First-principles data

Compound; Space group; System; Functional; Result
Li9Si4; P63/mmc; -; PBE; "mass density 1.482 g/cm³; average nearest-neighbour interatomic distance 2.531 angstrom; a-axis length 4.407 angstrom; c-axis length 23.30 angstrom; mean nearest-neighbour (NN) distance of silicon for a coordination number of 11 2.751 angstrom"
triclinic Zr₂Sn₂S₃Se₅; P1; P_{Se} defect (site 4 of 5), 1 of 10 replaced; PBE+D3(BJ); ΔE_sub 1.76 eV
orthorhombic Mo₃ReS₈; Pmm2; -; PBE; electronic DOS in a window of about ±0.4 eV centered on the Fermi energy 0.240 states/eV per atom
tetragonal LiBeAs; P4/nmm; Sn_{As} defect, 1 of 8 replaced; PBE; ΔE_sub 1.83 eV
monoclinic TiPt₂NiSi₄; Pm; -; PBEsol; electronic DOS in a window of about ±0.4 eV centered on the Fermi energy 0.542 states/eV per atom
rhombohedral InAlO₃; R3c; (11-20) facet, t_film = 5.2 Å; HSE06; VBM depth below vacuum 7.30 eV
LaYO2I2; Imma; -; PBE+D3(BJ); mean nearest-neighbour (NN) distance of yttrium for a coordination number of 4 2.241 angstrom
GaBi₂SbTe₆; -; 2D slab; PBE; E_vac − E_CBM 4.84 eV
InGaAl2O6; R3; -; PBE; "speed of sound (shear waves, polycrystal) 4.271 km/s; elastic-constant Debye temperature TD 657.0 K"
rock-salt GeC; Fm-3m; (001) surface, 15.2 Å film; WC; vacuum work function 4.55 eV
ScGaN2; P3m1; (11-20) surface, 6.8 Å film; vdW-DF-C09; E_vac − E_CBM 2.39 eV
rhombohedral FeCo₆; R-3m; (11-20) facet, t_film = 3.7 Å; MEAM (force field); surface formation energy 2.17 J/m2